Computed values

antifluorite Rb2O (space group Fm-3m), (110) surface, 4.7 Å film | r²SCAN | ionization potential (IP): 1.99 eV
(1 1 0)-oriented PbClBr surface (space group Pnma, No. 62), 5.9 Å film | SOGGA | ionization potential (IP): 6.60 eV
(1 0 0)-oriented CsRbCaCl4 surface (space group I4mm, No. 107), 8.0 Å film | r²SCAN | ionization potential (IP): 6.22 eV
W2SnS5Te (space group Cm, No. 8), two-dimensional (2D) nanosheet, 2 layers | MS-PBEl (remark: doubtful) | ionization potential (IP): 5.76 eV
MoTe2, two-dimensional (2D) nanosheet | PBEsol | ionization potential (IP): 4.93 eV
(10-11)-oriented RaAs2O6 surface (space group P-31m, No. 162), 10.4 Å film | HSE06 | ionization potential (IP): 7.70 eV
(0001)-oriented MgNiO3 surface (space group R-3, No. 148), 9.0 Å film | HISS | ionization potential (IP): 9.81 eV
(1 0 0)-oriented KNaNbOF5 surface (space group P4/nmm, No. 129), 11.9 Å film | r²SCAN | ionization potential (IP): 8.39 eV
(1 1 0)-oriented Fr2NaAlCl6 surface (space group Fm-3m, No. 225), 7.3 Å film | r²SCAN | ionization potential (IP): 6.82 eV
(1 0 0)-oriented CsRbOsO4 surface (space group I-4, No. 82), 13.2 Å film | HSEsol+SOC | ionization potential (IP): 4.98 eV
(10-11)-oriented BaCa2P2 surface (space group P-3m1, No. 164), 10.8 Å film | HISS | ionization potential (IP): 3.66 eV
(0 0 1)-oriented SrMgSn surface (space group Pnma, No. 62), 4.4 Å film | TM | ionization potential (IP): 2.69 eV
(11-20)-oriented Li4SrAs2 surface (space group R-3m, No. 166), 10.9 Å film | PBEsol | ionization potential (IP): 3.93 eV
(1 0 0)-oriented IrF4 surface (space group Fdd2, No. 43), 11.7 Å film | r²SCAN | ionization potential (IP): 7.37 eV
(1 1 0)-oriented ordered Rb0.8K0.2I surface (space group I4/mmm, No. 139), 14.5 Å film | HSEsol | ionization potential (IP): 6.30 eV
CrSeBr, two-dimensional (2D) nanosheet | r2SCAN+rVV10 | ionization potential (IP): 6.35 eV
FeIn2S4 (space group I-42m), (101) surface, 9.9 Å film | r²SCAN | ionization potential (IP): 5.12 eV
InAl4P2As3 (space group Cm), (010) surface, 8.0 Å film | PBEsol | ionization potential (IP): 5.49 eV
(1 0 0)-oriented FrNa2AsS4 surface (space group I-42m, No. 121), 14.4 Å film | PBEsol | ionization potential (IP): 5.60 eV
FeMoO4Cl (space group P4/nmm, No. 129), two-dimensional (2D) nanosheet, 1 layer | TASK (remark: not the ground state) | ionization potential (IP): 8.85 eV
NaAuSe2 (space group P21/c), (010) surface, 8.4 Å film | HSE06 | ionization potential (IP): 5.22 eV
(0 1 0)-oriented InAlBP3 surface (space group Imm2, No. 44), 3.7 Å film | r²SCAN | ionization potential (IP): 5.05 eV
romarchite (SnO), two-dimensional (2D) nanosheet, 2 layers | LDA | ionization potential (IP): 4.77 eV [measured: SnO (P4/nmm): ionisation energy 4.65 eV (film, p-type, measured in air, photoelectron spectroscopy in air)]
(0 1 0)-oriented Ca2VO4 surface (space group Pbam, No. 55), 9.2 Å film | HSE06 | ionization potential (IP): 4.41 eV